Crystal, Symmetry, Case, Method, Remark, Result
SrZr3O6, R32, external pressure of 5 GPa, PBEsol, -, volumetric strain -3.054 %
HfSn3S8, -, "sheet, in-plane εxx = εyy = +1%", PBEsol, -, electron affinity χ 5.9 eV
CuAu-ordered InGaSb2, P-4m2, -, LDA, -, lowest optical phonon frequency at Γ (imaginary shown as negative) 44.05 cm-1
TiAlNb5Ru7, Amm2, +2% uniaxial strain along [010], PET-OMAD-S (machine-learned potential), -, V/N 15 A^3/atom
Na2TaNbO6, C2, -, r2SCAN, -, ΔHf -2.8 eV per atom
InAlP2, P3m1, -, PBEsol, -, V/N 23 A^3/atom
Hg2SeTe, C2/m, -, rev-vdW-DF2, -, V/N 27 A^3/atom
Li3Ge2, P4/mbm, -, PBE, -, ΔHf -0.3 eV per atom
LiMgNdHg, F-43m, -, PET-OMat-S (machine-learned potential), not the ground state, ΔHf -0.2 eV per atom
Ni2HgSi, P4/mmm, -, PET-OMat-S (machine-learned potential), -, shear modulus (VRH average) 39.12 GPa; VRH-averaged elastic modulus E 106.8 GPa; C11 209.8 GPa; C12 124.4 GPa; C13 97.80 GPa; C33 155.6 GPa
CuAlO2, P3m1, -, SevenNet-0 (machine-learned potential), -, shear modulus (VRH average) 24.95 GPa; VRH-averaged elastic modulus E 69.93 GPa; C11 185.1 GPa; C12 107.7 GPa; C13 86.84 GPa; C33 145.8 GPa
MgHgSeTe, R3m, -, PBEsol, -, lowest optical phonon frequency at Γ (imaginary shown as negative) 30.00 cm-1
InGa6AlN8, Pm, -0.5% (010) biaxial strain, GFN1-xTB (tight binding), -, V/N 13 A^3/atom
Sr2TiN2Br2, I4/mmm, external pressure of 10 GPa, CHGNet 0.3.0 (machine-learned potential), -, V/N 18 A^3/atom
Ge2Al2S5, P-3m1, -, rev-vdW-DF2, -, density 3.480 g/cc; avg. NN distance rNN 2.519 Å; lattice parameter a 3.625 Å; c-axis length 15.07 Å; average S-site bond length (first coordination sphere) 2.581 Å
BaSrHf2O6, P4/mmm, uniaxially strained by +2.4% along [001], rev-vdW-DF2, -, theoretical minimum direct band gap 3.973 eV